{"compound": "Ti4CuAl3", "space_group": "P4/mmm", "method": "MACE-MPA-0 (machine-learned potential)", "lowest zone-center optical phonon frequency (negative if imaginary) [cm-1]": 94.72}
{"compound": "beta-gallium sesquioxide", "space_group": "C2/m, no. 12", "system": "at a pressure of 10 GPa", "observed": "Ga2O3 (β, C2/m) at ambient pressure: thermal conductivity = 0.2 W/(cm K)", "method": "GGA-PBEsol", "lowest zone-center optical phonon frequency (negative if imaginary) [cm-1]": 103.1, "Tr(κL)/3 at 300 K [W/m-K]": 20.44, "directionally averaged lattice thermal conductivity at 300 K without isotope scattering [W/m-K]": 20.69}
{"compound": "rhombohedral MgInAlO4", "space_group": "R3m, no. 160", "method": "GGA-PBEsol", "lowest zone-center optical phonon frequency (negative if imaginary) [cm-1]": 117.9, "⟨ε∞⟩": 3.642, "long-wavelength index of refraction (isotropic average)": 1.908, "extraordinary minus ordinary refractive index": -0.090}
{"compound": "CaCu", "space_group": "Cmcm", "method": "SevenNet-0 (machine-learned potential)", "lowest zone-center optical phonon frequency (negative if imaginary) [cm-1]": 102.3}
{"compound": "B6C", "space_group": "R-3m", "method": "GGA-PBEsol", "lowest zone-center optical phonon frequency (negative if imaginary) [cm-1]": 419.7}
{"compound": "hexagonal HgScAu2Si2", "space_group": "P-6m2, no. 187", "method": "r²SCAN", "lowest zone-center optical phonon frequency (negative if imaginary) [cm-1]": 57.89}
{"compound": "Heusler Co2MnSb", "system": "at a pressure of 6 GPa", "method": "GGA-PBEsol", "lowest zone-center optical phonon frequency (negative if imaginary) [cm-1]": 211.6}
{"compound": "monoclinic BiSAt", "space_group": "P2_1/m, no. 11", "system": "uniaxially strained by +3% along [100]", "method": "r2SCAN+D3(BJ)", "lowest zone-center optical phonon frequency (negative if imaginary) [cm-1]": 37.15}
{"compound": "rhombohedral Nb2Mn3Si", "space_group": "R-3m, no. 166", "method": "r²SCAN", "lowest zone-center optical phonon frequency (negative if imaginary) [cm-1]": 151.1}
{"compound": "trigonal Sr2TeI2", "space_group": "P-3m1, no. 164", "system": "+2% equibiaxial strain in (0001)", "method": "PET-MAD-S 1.6+D3(BJ) (machine-learned potential)", "lowest zone-center optical phonon frequency (negative if imaginary) [cm-1]": 46.41}
{"compound": "rhombohedral zinc zirconate", "space_group": "R3c, no. 161", "method": "GGA-PBEsol", "lowest zone-center optical phonon frequency (negative if imaginary) [cm-1]": 88.24, "⟨ε∞⟩": 5.059, "long-wavelength index of refraction (isotropic average)": 2.249, "extraordinary minus ordinary refractive index": -0.037}
{"compound": "tetragonal ordered In0.4Al0.6As", "space_group": "I-4m2, no. 119", "method": "HSE", "lowest zone-center optical phonon frequency (negative if imaginary) [cm-1]": 51.34}
{"compound": "Ge2O", "space_group": "P-3m1", "method": "HSE", "lowest zone-center optical phonon frequency (negative if imaginary) [cm-1]": -263.3}
{"compound": "Cd3GeN", "space_group": "Pm-3m", "method": "HSE", "lowest zone-center optical phonon frequency (negative if imaginary) [cm-1]": -27.62}
{"compound": "triclinic RuSi4P4", "space_group": "P1, no. 1", "method": "GGA-PBEsol", "lowest zone-center optical phonon frequency (negative if imaginary) [cm-1]": 186.7}
{"compound": "trigonal Cd3Hg3Se5Te", "space_group": "P3m1, no. 156", "method": "r²SCAN", "lowest zone-center optical phonon frequency (negative if imaginary) [cm-1]": 15.29}
{"compound": "SrO2", "space_group": "Cmcm", "system": "+1% biaxial strain in the (001) plane", "method": "r2SCAN+D3(BJ)", "lowest zone-center optical phonon frequency (negative if imaginary) [cm-1]": 88.28, "⟨ε∞⟩": 2.658, "long-wavelength index of refraction (isotropic average)": 1.630}
{"compound": "triclinic SrAg2SiSSe3", "space_group": "P1, no. 1", "method": "MACE-MPA-0 (machine-learned potential)", "lowest zone-center optical phonon frequency (negative if imaginary) [cm-1]": 28.28}
{"compound": "monoclinic calcium metavanadate", "space_group": "C2/m, no. 12", "system": "+1% uniaxial deformation along [001], cell otherwise fixed", "method": "GGA-PBEsol", "remark": "doubtful: a control may not isolate what it is meant to, or may not be quite as described", "lowest zone-center optical phonon frequency (negative if imaginary) [cm-1]": 91.49, "⟨ε∞⟩": 3.850}
{"compound": "rhombohedral InGa3AlSb5", "space_group": "R3m, no. 160", "system": "+2% equibiaxial strain in (0001)", "method": "PET-OMat-S (machine-learned potential)", "lowest zone-center optical phonon frequency (negative if imaginary) [cm-1]": 28.28}
{"compound": "trigonal Al2B2P3As", "space_group": "P3m1, no. 156", "method": "HSE", "lowest zone-center optical phonon frequency (negative if imaginary) [cm-1]": 67.39}
{"compound": "wurtzite indium mononitride", "space_group": "P6_3mc, no. 186", "system": "uniaxially strained by -0.8% along [11-20]", "method": "r²SCAN", "lowest zone-center optical phonon frequency (negative if imaginary) [cm-1]": 85.85}
{"compound": "tetragonal CdZnSn2As4", "space_group": "I-4, no. 82", "method": "r²SCAN", "lowest zone-center optical phonon frequency (negative if imaginary) [cm-1]": 53.88}
{"compound": "Mg3ZnCd", "space_group": "Imm2", "system": "at 0.5 GPa", "method": "r²SCAN", "lowest zone-center optical phonon frequency (negative if imaginary) [cm-1]": 38.30}
{"compound": "orthorhombic LaYMo2N6", "space_group": "Amm2, no. 38", "system": "-2.25% equibiaxial strain in (010)", "method": "GGA-PBEsol", "lowest zone-center optical phonon frequency (negative if imaginary) [cm-1]": 88.09}
{"compound": "AlS", "space_group": "P63/mmc", "system": "at 3 GPa", "method": "rVV10", "lowest zone-center optical phonon frequency (negative if imaginary) [cm-1]": 42.29}
{"compound": "tetragonal Hf2MnFeRu4", "space_group": "I4/mmm, no. 139", "method": "PET-OMat-S (machine-learned potential)", "lowest zone-center optical phonon frequency (negative if imaginary) [cm-1]": 78.31}
{"compound": "tetragonal ZrTiAg", "space_group": "I4mm, no. 107", "method": "GGA-PBEsol", "lowest zone-center optical phonon frequency (negative if imaginary) [cm-1]": 124.9}
{"compound": "cubic NiZrF6", "space_group": "Fm-3m, no. 225", "system": "(001) plane strained biaxially by +1.5%, remaining dimensions unchanged", "method": "PET-OMat-S (machine-learned potential)", "lowest zone-center optical phonon frequency (negative if imaginary) [cm-1]": 46.44}
{"compound": "tetragonal NbGeP", "space_group": "P4/nmm, no. 129", "method": "HSE", "lowest zone-center optical phonon frequency (negative if imaginary) [cm-1]": 113.2}
{"compound": "Mg2Sr", "space_group": "Fd-3m", "method": "HSE", "lowest zone-center optical phonon frequency (negative if imaginary) [cm-1]": 103.0}
{"compound": "rhombohedral Na2RbRhCl6", "space_group": "R3, no. 146", "method": "r²SCAN", "lowest zone-center optical phonon frequency (negative if imaginary) [cm-1]": 57.24}